{"formula": "MnSe2O6", "sg": "P2_1/c", "case": "+3% [001] uniaxial strain", "xc": "r2SCAN", "remark": "doubtful", "harmonic mean of the directional hole effective masses [m_0]": 3.283}
{"formula": "rutile germanium dioxide", "sg": "P4_2/mnm", "xc": "r2SCAN", "harmonic mean of the directional hole effective masses [m_0]": 1.284}
{"formula": "LaScO3 (lanthanum scandate)", "sg": "C2/m", "case": "under an applied pressure of 12 GPa", "xc": "WC", "remark": "doubtful", "harmonic mean of the directional hole effective masses [m_0]": 2.362}
{"formula": "KYInTaO6", "sg": "P4mm", "case": "with the lattice vectors of KYBiTaO6", "xc": "LDA", "harmonic mean of the directional hole effective masses [m_0]": 1.701}
{"formula": "Al3Sb2As", "sg": "P3m1", "xc": "PBE", "harmonic mean of the directional hole effective masses [m_0]": 0.172}
{"formula": "HfZr2O6", "sg": "C2", "case": "+1.2% [100] uniaxial strain", "xc": "PBE", "remark": "doubtful", "harmonic mean of the directional hole effective masses [m_0]": 2.184}
{"formula": "Y2Sc2InN5", "sg": "R3m", "xc": "RPBE", "harmonic mean of the directional hole effective masses [m_0]": 0.433}
{"formula": "Ba2ZrTiO6", "sg": "Pmm2", "case": "+0.8% [100] uniaxial strain", "xc": "PBEsol", "remark": "doubtful", "harmonic mean of the directional hole effective masses [m_0]": 1.216}
{"formula": "B2NP", "sg": "P-6m2", "case": "at 3 GPa", "xc": "rSCAN", "harmonic mean of the directional hole effective masses [m_0]": 0.114}
{"formula": "Ba2TiPbO6", "sg": "Amm2", "case": "+3.6% biaxial strain in (100), no Poisson relaxation", "xc": "PBE", "harmonic mean of the directional hole effective masses [m_0]": 1.345}
{"formula": "LiAlTi2O6", "sg": "Pmm2", "xc": "PBE", "remark": "doubtful", "harmonic mean of the directional hole effective masses [m_0]": 3.517}
{"formula": "RbKNb2O6", "sg": "P4/mmm", "case": "+0.8% uniaxial strain along [001]", "xc": "PBEsol", "remark": "doubtful", "harmonic mean of the directional hole effective masses [m_0]": 1.484}
{"formula": "YGaAl4N6", "sg": "Cm", "case": "with the lattice vectors of ScGaAl4N6", "xc": "PBEsol", "remark": "doubtful", "harmonic mean of the directional hole effective masses [m_0]": 2.934}
{"formula": "SnC3O8", "sg": "P3m1", "xc": "PBE", "harmonic mean of the directional hole effective masses [m_0]": 1.593}
{"formula": "Al3BN4", "sg": "P-43m", "xc": "PBEsol", "remark": "doubtful", "harmonic mean of the directional hole effective masses [m_0]": 0.768}
{"formula": "GaAl2As3", "sg": "P3m1", "case": "+1.6% uniaxial strain along [1-100], other dimensions held", "xc": "LDA", "harmonic mean of the directional hole effective masses [m_0]": 0.164, "energy difference ΔE with respect to the unstrained lattice [meV atom⁻¹]": 2.451, "applied uniaxial stress (σ > 0 for tension) [GPa]": 2.183}
{"formula": "Li6S2HBr", "sg": "C2", "xc": "PBEsol", "harmonic mean of the directional hole effective masses [m_0]": 1.322}
{"formula": "cubic perovskite CsCdF3", "sg": "Pm-3m", "case": "+2% biaxial strain in the (111) plane", "xc": "PBE", "remark": "doubtful", "harmonic mean of the directional hole effective masses [m_0]": 1.160}
{"formula": "Ga3P2N", "sg": "Cc", "xc": "GLLB-SC", "harmonic mean of the directional hole effective masses [m_0]": 0.352}
{"formula": "KMgSb", "sg": "P4/nmm", "case": "biaxially strained by -1.5% in the (110) plane", "xc": "r2SCAN+D4", "remark": "doubtful", "harmonic mean of the directional hole effective masses [m_0]": 0.568}
{"formula": "HfGeSi2O8", "sg": "P2/m", "xc": "PBEsol", "harmonic mean of the directional hole effective masses [m_0]": 1.496}
{"formula": "CdSiO3", "sg": "R32", "xc": "PBE", "remark": "doubtful", "harmonic mean of the directional hole effective masses [m_0]": 1.275}
{"formula": "K2TaNbO6", "sg": "Fm-3m", "xc": "PBEsol", "remark": "doubtful", "harmonic mean of the directional hole effective masses [m_0]": 1.445}
{"formula": "GeSiO4", "sg": "Cm", "xc": "PBEsol", "remark": "doubtful", "harmonic mean of the directional hole effective masses [m_0]": 4.342}
{"formula": "spinel zinc indate", "case": "+2% [111] uniaxial strain", "xc": "LDA", "remark": "doubtful", "harmonic mean of the directional hole effective masses [m_0]": 1.557}
{"formula": "YScAl2N4", "sg": "Pmm2", "xc": "PBE", "harmonic mean of the directional hole effective masses [m_0]": 0.432}
{"formula": "SnO2 (tin dioxide)", "sg": "P6_422", "xc": "PBEsol", "remark": "doubtful", "harmonic mean of the directional hole effective masses [m_0]": 6.417}
{"formula": "MnS (manganese sulfide)", "sg": "Cmc2_1", "case": "+0.75% [100] uniaxial strain", "observed": "unstrained MnS (α, Fm-3m): ordered moment 5 μB (for Mn, low temperature, neutron diffraction)", "xc": "LDA", "harmonic mean of the directional hole effective masses [m_0]": 1.228, "maximum site-projected spin moment [μB]": 3.714}
{"formula": "AgO4I", "sg": "I-42m", "xc": "SCAN", "remark": "doubtful: the gap is so narrow that the bands may be inverted", "harmonic mean of the directional hole effective masses [m_0]": 1.918}
{"formula": "W2MoO9", "sg": "Cmmm", "xc": "r2SCAN", "harmonic mean of the directional hole effective masses [m_0]": 1.888}
{"formula": "BiSbS3", "sg": "C2", "xc": "PBEsol", "harmonic mean of the directional hole effective masses [m_0]": 0.623}
{"formula": "YScInN3", "sg": "Imm2", "xc": "PBEsol", "remark": "doubtful", "harmonic mean of the directional hole effective masses [m_0]": 0.617}